Calculated properties

| Compound | Space group | System | Method | Result |
|---|---|---|---|---|
| Ba₂CmMoO₆ | P-1 | - | r2SCAN+U | formation energy -3.0 eV per atom |
| CsScRu(CN)6 | F-43m | (100) surface | r²SCAN | specific surface energy 0.6 J/m2 |